DFT results

Compound, Case, Functional, Wiberg bond order between the central Mo and the leaving O, Charge of the central Mo in Knizia's intrinsic atomic orbital scheme [e], Charge of the departing O atom in the intrinsic atomic orbital basis [e], Forming-bond Mo–F Wiberg index
TS1 for Mo–O bond cleavage in MoO₂(OH)-OMoO₂OH (MoO₃ cluster model) by aqueous HF₂⁻, "6 further explicit waters, etchant at 1 mol/L, a path on which the metal first binds the new group; at this point: Mo-F forms", ωB97M-V/SMD//B3LYP-D4, 1, 1.93, -0.79, 0.06